Calculated properties

Within HSE06-D3(BJ)//r2SCAN+rVV10, the etch step H2O2(g) → H2O (near the surface, with no covalent bond to it) + O (on its neighbour Si), with the surface's Si-Si parted (the first reaction of H2O2 near the C-Si dimer bond of (*Si)2(*SiH)CH; C in place of the reacting Si atom) on Si(100)-(2×1):H with one H on each dimer atom (1.18 nm² supercell) (remark: not checked against measurements) is found to have an adsorption energy E_ads prior to reaction, with negative values for exothermic adsorption of -0.34 eV and a reaction energy from the separated reactants to the product of -1.91 eV.
The reaction O-SiHCl2* + NH3 → O-SiHCl(NH2)* + HCl (co-reactant's ligand exchange; following O-H* + SiHCl3 → O-SiHCl2* + HCl; the grafted Si is bonded to one O of the surface) on silanol-terminated SiO2(101) in the α-cristobalite structure, α_OH = 4.9 OH/nm² (single silanols only) (1.63 nm² supercell) was studied in ωB97M-V//r2SCAN+rVV10 (remark: not checked against measurements), where its E_ads of the unreacted molecule (negative = bound) equals -0.67 eV, its reaction energy ΔE, separated reactants → separated products equals 0.19 eV, its best-site reaction energy including product desorption, from separated reactants to separated products (best of the sites found) equals 0.05 eV, its E(adsorbed products) − E(separated reactants), before desorption equals -0.24 eV and its E_des of the gaseous product equals 0.43 eV.